Simulation summary

r2SCANh run on Li9In2N5 [No. 2] finished: calculated E_g^dir = 2.32 eV, crystal density = 3.71 g cm⁻³, energy relative to the most stable decomposition products = 54 meV/atom
r2SCAN+rVV10 run on Cs3SiB11H2 [No. 63], temperature: 873, phases: crystal finished: V_cryst (AIMD, 873 K) = 14.66 A^3/atom
HSE06 run on Ac2O3 [Pnma] finished: calculated band gap = 3.8 eV
r2SCAN+rVV10 run on HgIn2GaSnP5 [No. 5] finished: crystal density = 5.32 g cm⁻³, energy relative to the most stable decomposition products = 28 meV/atom, cohesive energy (E_coh) = 3.26 eV atom⁻¹
HSE06 run on Na7CuGa8Si16O48 [No. 5] finished: calculated band gap in the presence of spin-orbit coupling = 3.54 eV
r²SCAN run on Ti2Pd2Pt [Cmcm] finished: incompressibility = 186 GPa
r²SCAN run on NaAl(CO3)(OH)2 [Imma] finished: calculated band gap = 5.8 eV
r²SCAN run on (100) VW4Ge3 surface [No. 140] finished: γ_surf = 1.7 J m⁻²
r²SCAN run on Cs4Rb2MgV2O8Te [No. 164] finished: mean atomic volume = 26 A^3/atom
r²SCAN run on tetragonal LiYF4 finished: heat of formation = -4.1 eV atom⁻¹
r²SCAN run on Li6Ga5N7 [No. 160] finished: heat of formation = -0.6 eV atom⁻¹
r²SCAN run on Zn3WN4 [Pmn21] finished: heat of formation = -0.4 eV atom⁻¹